{"compound": "Nb5 P8 Ta3", "space_group": "Cm", "system": "neutral Nb monovacancy (site 2 of 5), 32-atom simulation cell", "method": "DFT (r2SCAN)", "mean outward displacement of first-shell atoms from the defect site [Å]": -0.017, "maximum host-atom displacement Δr_max [Å]": 0.066}
{"compound": "Ga1 In3 Se3 Te1", "space_group": "Pmn21", "system": "neutral Se-on-Ga antisite defect, 32-atom simulation cell", "method": "r2SCAN+D3(BJ)", "mean outward displacement of first-shell atoms from the defect site [Å]": 0.257, "maximum host-atom displacement Δr_max [Å]": 1.046}
{"compound": "Au3 Pd1 Zr2", "space_group": "P4mm", "system": "neutral Pd-on-Au antisite defect (next to 5 Au and 5 Zr), 24-atom simulation cell", "method": "DFT (r2SCAN)", "mean outward displacement of first-shell atoms from the defect site [Å]": -0.023, "maximum host-atom displacement Δr_max [Å]": 0.029}
{"compound": "tetragonal yttrium oxychloride", "system": "neutral Y monovacancy, 24-atom simulation cell", "method": "DFT (r2SCAN)", "mean outward displacement of first-shell atoms from the defect site [Å]": 0.139, "maximum host-atom displacement Δr_max [Å]": 0.145}
{"compound": "Ge2 Pd1 Ru1 Sr1", "space_group": "I-4m2", "system": "neutral Ru monovacancy, 25-atom simulation cell", "method": "DFT (r2SCAN)", "mean outward displacement of first-shell atoms from the defect site [Å]": -0.082, "maximum host-atom displacement Δr_max [Å]": 0.129}
{"compound": "H1 I1 O1 Sr1", "space_group": "C2/m", "system": "neutral O monovacancy, 32-atom simulation cell", "method": "DFT-PBEsol", "mean outward displacement of first-shell atoms from the defect site [Å]": -1.112, "maximum host-atom displacement Δr_max [Å]": 1.112}
{"compound": "Ga7 Mg1 Sr2", "space_group": "P-4m2", "system": "neutral Ga monovacancy (site 2 of 5), 30-atom simulation cell", "method": "DFT (r2SCAN)", "mean outward displacement of first-shell atoms from the defect site [Å]": -0.004, "maximum host-atom displacement Δr_max [Å]": 0.069}
{"compound": "Nb3Sb", "space_group": "Pm-3n", "system": "neutral Nb vacancy, 32-atom cell", "method": "DFT (r2SCAN)", "mean outward displacement of first-shell atoms from the defect site [Å]": 0.005, "maximum host-atom displacement Δr_max [Å]": 0.049}
{"compound": "Cu1 Ir4 La2 Si3", "space_group": "P-4m2", "system": "neutral Ir monovacancy (site 2 of 3), 30-atom simulation cell", "method": "DFT (r2SCAN)", "mean outward displacement of first-shell atoms from the defect site [Å]": -0.058, "maximum host-atom displacement Δr_max [Å]": 0.126}
{"compound": "ruthenium metal", "space_group": "R-3m", "system": "neutral vacancy (site 1 of 2), 36-atom simulation cell", "method": "DFT (r2SCAN)", "mean outward displacement of first-shell atoms from the defect site [Å]": 0.008, "maximum host-atom displacement Δr_max [Å]": 0.058}
{"compound": "Pt1 Se8 Sn1 Zr2", "space_group": "P3m1", "system": "neutral Se monovacancy (site 1 of 8), 36-atom simulation cell", "method": "r2SCAN+D3(BJ)", "mean outward displacement of first-shell atoms from the defect site [Å]": 0.316, "maximum host-atom displacement Δr_max [Å]": 0.344}
{"compound": "HfZr2B6", "space_group": "P-31m", "system": "neutral B vacancy, 27-atom cell", "method": "DFT (r2SCAN)", "mean outward displacement of first-shell atoms from the defect site [Å]": 0.112, "maximum host-atom displacement Δr_max [Å]": 0.121}
{"compound": "Bi4Sb2Se3Te6", "space_group": "P3m1", "system": "neutral Bi vacancy (site 2 of 4), 45-atom cell", "method": "r2SCAN+D3(BJ)", "mean outward displacement of first-shell atoms from the defect site [Å]": -0.089, "maximum host-atom displacement Δr_max [Å]": 0.208}
{"compound": "Ti1 W1", "space_group": "Pmmn", "system": "neutral W monovacancy (next to 4 Ti and 4 W), 32-atom simulation cell", "method": "DFT (r2SCAN)", "mean outward displacement of first-shell atoms from the defect site [Å]": -0.138, "maximum host-atom displacement Δr_max [Å]": 0.616}
{"compound": "Pt2 Yb1", "space_group": "Fd-3m", "system": "neutral Pt monovacancy, 24-atom simulation cell", "method": "DFT (r2SCAN)", "mean outward displacement of first-shell atoms from the defect site [Å]": -0.043, "maximum host-atom displacement Δr_max [Å]": 0.043}
{"compound": "Al2 B1 Fe6", "space_group": "P-62m", "system": "neutral Fe-on-Al antisite defect, 27-atom simulation cell", "method": "DFT-PBEsol", "mean outward displacement of first-shell atoms from the defect site [Å]": -0.012, "maximum host-atom displacement Δr_max [Å]": 0.053}
{"compound": "Sc2PdCu", "space_group": "Fm-3m", "system": "neutral Pd vacancy, 32-atom cell", "method": "DFT (r2SCAN)", "mean outward displacement of first-shell atoms from the defect site [Å]": -0.054, "maximum host-atom displacement Δr_max [Å]": 0.054}
{"compound": "Fe1 Mn2 Ni8 Pd1", "space_group": "Amm2", "system": "neutral Fe-on-Ni antisite defect (site 5 of 5), 24-atom simulation cell", "method": "DFT (r2SCAN)", "mean outward displacement of first-shell atoms from the defect site [Å]": 0.014, "maximum host-atom displacement Δr_max [Å]": 0.087}
{"compound": "C3 Nb2 Ti2", "space_group": "P-1", "system": "neutral Nb-on-Ti antisite defect, 28-atom simulation cell", "method": "DFT (r2SCAN)", "mean outward displacement of first-shell atoms from the defect site [Å]": 0.025, "maximum host-atom displacement Δr_max [Å]": 0.032}
{"compound": "In1 Nb15", "space_group": "Pm-3m", "system": "neutral In-on-Nb antisite defect (site 3 of 4), 32-atom simulation cell", "method": "DFT (r2SCAN)", "mean outward displacement of first-shell atoms from the defect site [Å]": 0.077, "maximum host-atom displacement Δr_max [Å]": 0.078}
{"compound": "Hf2 S2 Se4 Zr1", "space_group": "P3m1", "system": "neutral S monovacancy (next to 3 Zr), 36-atom simulation cell", "method": "r2SCAN+rVV10", "mean outward displacement of first-shell atoms from the defect site [Å]": 0.068, "maximum host-atom displacement Δr_max [Å]": 0.069}
{"compound": "MnFe4Pt3Ni4", "space_group": "Pmmm", "system": "neutral Ni vacancy (next to 6 Fe, 2 Ni and 4 Pt), 48-atom cell", "method": "DFT (r2SCAN)", "mean outward displacement of first-shell atoms from the defect site [Å]": -0.012, "maximum host-atom displacement Δr_max [Å]": 0.110}
{"compound": "Ca1 La1 Mg6", "space_group": "P-6m2", "system": "neutral Mg-on-La antisite defect, 48-atom simulation cell", "method": "DFT (r2SCAN)", "mean outward displacement of first-shell atoms from the defect site [Å]": -0.156, "maximum host-atom displacement Δr_max [Å]": 0.563}
{"compound": "Al5 P2 Sb3", "space_group": "I-4m2", "system": "neutral Al-on-Sb antisite defect (site 2 of 2), 50-atom simulation cell", "method": "DFT (r2SCAN)", "mean outward displacement of first-shell atoms from the defect site [Å]": -0.039, "maximum host-atom displacement Δr_max [Å]": 0.141}